{"compound": "Mn at the Σ5 symmetric tilt grain boundary on the (210) plane with [001] tilt axis in fcc Rh", "system": "substituting for Rh 1.9 Å from the boundary plane, one solute atom per 0.81 nm²", "method": "DFT (r2SCAN)", "remark": "this method missed its lab check", "solute binding energy relative to a substitutional site in bulk Rh, negative if bound [eV]": -0.06}
{"compound": "Si segregant at the Ta-terminated Rh(111)/WC-type TaN(0001) coincidence interface", "system": "one solute atom per 1.00 nm², matched at 16:13 surface cells, rotated by 13.9°, TaN strained by 1.5% and 1.5%", "method": "DFT (r2SCAN)", "remark": "not checked against measurements; an idealized interface, with no sites tried inside the TaN", "minimum segregation energy over all sites, relative to a substitutional site in bulk Rh (negative if bound) [eV]": 0.00}
{"compound": "P at the coincidence boundary between Rh (111) and hexagonal wurtzite AlN (000-1) terminated by N", "system": "most stable interstitial site, one solute atom per 0.75 nm², matched at 4:3 surface cells, rotated by 30°, AlN strained by -0.1% and -0.1%", "method": "DFT (r2SCAN)", "remark": "not checked against measurements; an idealized interface, with no sites tried inside the AlN", "solute binding energy relative to a substitutional site in bulk Rh, negative if bound [eV]": 0.21}
{"compound": "Mo at the Rh/TiN coincidence phase boundary with (111) planes facing each other and Ti-terminated TiN", "system": "one solute atom per 1.00 nm², matched at 16:13 surface cells, rotated by 13.9°, TiN strained by -0.4% and -0.4%", "method": "DFT (r2SCAN)", "remark": "not checked against measurements; an idealized interface, with no sites tried inside the TiN", "minimum segregation energy over all sites, relative to a substitutional site in bulk Rh (negative if bound) [eV]": 0.23}
{"compound": "Al at the coincidence interface of Rh(111) with Al-terminated α-Al2O3(0001)", "system": "one solute atom per 0.75 nm², matched at 3:1 surface cells, rotated by 30°, Al2O3 strained by -2.2% and -2.2%", "method": "RPBE", "remark": "not checked against measurements; an idealized interface, with no sites tried inside the Al2O3; the cell's two interfaces act on each other across the thin layer", "minimum segregation energy over all sites, relative to a substitutional site in bulk Rh (negative if bound) [eV]": -0.36}
{"compound": "interfacial Mn in coherently matched Rh(111)/Ru(0001)", "system": "one solute atom per 0.75 nm², matched at 1:1 surface cells, rotated by 0°, Ru strained by -0.6% and -0.6%", "method": "DFT-PBEsol", "remark": "not checked against measurements; an idealized interface, with no sites tried inside the Ru", "minimum segregation energy over all sites, relative to a substitutional site in bulk Rh (negative if bound) [eV]": 0.04}
{"compound": "Mn at the Rh(111)‖3C-SiC(111) coincidence interface, SiC being Si-terminated", "system": "one solute atom per 0.75 nm², matched at 4:3 surface cells, rotated by 30°, SiC strained by 0.7% and 0.7%", "method": "DFT-PBEsol", "remark": "not checked against measurements; an idealized interface, with no sites tried inside the SiC", "minimum segregation energy over all sites, relative to a substitutional site in bulk Rh (negative if bound) [eV]": -0.01}
{"compound": "Ta segregant at the O-terminated Rh(111)/SiO2(0001) coincidence interface (SiO2 as α-quartz)", "system": "substituting for Rh 1.0 Å from the interface plane, one solute atom per 0.81 nm², matched at 13:4 surface cells, rotated by 13.9°, SiO2 strained by -1.5% and -1.5%", "method": "DFT (r2SCAN)", "remark": "not checked against measurements; an idealized interface, with no sites tried inside the SiO2", "solute binding energy relative to a substitutional site in bulk Rh, negative if bound [eV]": -1.11}